Simulation summary

At the r2SCAN on HSE06 geometries level, an O self-interstitial adjacent to an Al substitutional on Ga in monoclinic Ga2O3 (charge +1, spin 1/2, on the Ga site with 6 O at a mean 2.00 Å, about C1 symmetry, nucleus: O with 3 Ga at 1.89 to 2.09 Å and 1 Al at 1.96 Å, 2.54 Å from the atom with the most spin) (remark: in a test radical the isotropic part was over 25% off the all-electron value) shows a ¹⁷O hyperfine coupling (Axx + Ayy + Azz)/3 of -3.27 MHz and a ¹⁷O anisotropic hfi parameter (A∥ − a)/2 of -3.27 MHz.

According to ωB97M-V//ωB97X-D3(BJ), gaseous BF2(NCMe) (name: (acetonitrile)difluoroboron) (remark: not checked against measurements) has an adiabatic IP of 6.37 eV.

According to r2SCAN+rVV10, interstitial N in trigonal Te (space group P3121) has a Bader charge on N for defect charge state q = +1 of -1.22 e, a Bader charge on N for defect charge state q = 0 of -1.18 e and a Bader charge on N for defect charge state q = -1 of -1.28 e.

According to unimolecular rate theory on PBE0-D3(BJ), gaseous Al(CH3CH(CH2)CH3)Cl2 (10 Pa in 100 Pa of N2) (remark: the same calculation in ωB97M-V missed its lab check on main-group rates) has a log10 of the total unimolecular decomposition rate constant in s⁻¹ at 100 °C, one-step channels of -3.9, a log10 of the total unimolecular decomposition rate constant in s⁻¹ at 200 °C, one-step channels of -0.5, a log10 of the total unimolecular decomposition rate constant in s⁻¹ at 300 °C, one-step channels of 1.8, a log10 of the total unimolecular decomposition rate constant in s⁻¹ at 400 °C, one-step channels of 3.4 and a T at which k_uni,tot = 0.01 s⁻¹ (one-step decomposition) of 150 °C.

According to ωB97M(2)//PBE0-D3(BJ), the gas-phase reaction cyclo[CH(CH(CH3)2)CH2CH2CH(CH3)CH2CH2] → cyclo[CH(CH3)CH2CH2CHCH2CH2] + CH3CHCH3 (remark: not checked against measurements) has a ΔH_rxn at 298 K of 355.7 kJ mol⁻¹.

At the r2SCAN + Landauer transport level, Al segregated to the Σ11 (113)[1-10] symmetric tilt GB in face-centred cubic Ir (substituting for Ir, 1.17 solute atoms per nm²) (remark: this method missed its lab check on pure metals' clean boundaries; may not be converged) shows a ΔγGB (specific resistance change from the clean GB) of 0.074 fΩ m², an ASR (area-specific resistance) of 0.358 fΩ m², an average electron reflection coefficient of 42.2 % and an areal Landauer conductance of 1.178 ×10¹⁵ S/m².

At the ωB97M-V/SMD//B3LYP-D4 with 12 explicit outer waters level, the aqueous [WO3(O2)]²⁻ ion (roughly trigonal bipyramidal, singlet, ligand bound by 2 O; ligand, in any protonation state: peroxide) shows a summed IAO partial charge of the outer waters of -0.56 e.

At the rev-vdW-DF2 level, H2 adsorbed on Co/Si-terminated CoSi2(110) (remark: this method missed its lab check on binding energies) shows a harmonic Gibbs free energy of adsorption at 10 Pa and 200 °C of 0.61 eV, a harmonic Gibbs free energy of adsorption at 10 Pa and 300 °C of 0.81 eV and a harmonic Gibbs free energy of adsorption at 10 Pa and 400 °C of 1.01 eV.

According to scalar-relativistic Hartree-Fock, an isolated pair of neutral Se and I atoms (lowest electronic state found, classical scattering by the repulsive part of the potential, by centre-of-mass energy) (remark: not checked against measurements) has a diffusion cross-section Q⁽¹⁾ at E = 100 eV of 5.28 Å², a diffusion cross-section Q⁽¹⁾ at E = 300 eV of 3.24 Å², a diffusion cross-section Q⁽¹⁾ at E = 1000 eV of 1.78 Å² and a diffusion cross-section Q⁽¹⁾ at E = 3000 eV of 0.926 Å².

At the PBE0-D3(BJ)//ωB97X-D3(BJ) level, the gas-phase reaction Ru(C2H5)Cp(CO)2 + cyclo[OSiH2OSiH2] → Ru(OSiH2OSiH2CH2CH3)Cp(CO)2 (second reactant: a molecular model of a siloxane ring of two Si; surface modeled: silica) (remark: not checked against measurements; part of the path wasn't followed, so the barrier may be higher) shows an enthalpy barrier at 298 K with respect to the free reactants on the singlet potential energy surface of 180.2 kJ mol⁻¹.

At the r2SCAN+rVV10//rev-vdW-DF2 level, the reaction Rh(hfac)(CO)2* + O* → Rh(CF3C(O)CC(CF3)O)(CO)2* + OH* on Rh(111) (hfac: hexafluoroacetylacetonate) (remark: this method puts whole depositions too far uphill; the slab's lower magnetic state isn't used) shows a reaction energy at infinite separation of the adsorbed species of 0.58 eV.

At the r2SCAN+rVV10 level, the reaction Hf(NO3)4 → Hf(NO3)3* + NO3* on native oxide of molybdenum, modeled as amorphous MoO3 with 4.1 OH per nm² (1.46 nm² cell) (remark: this method missed its lab check on barriers; a higher saddle may lie on the way; an unconfirmed saddle; one patch of a glass that a learned potential made) shows an Ea from the adsorbed state of 1.46 eV and an apparent barrier (transition state vs. separated reactants) of 0.20 eV.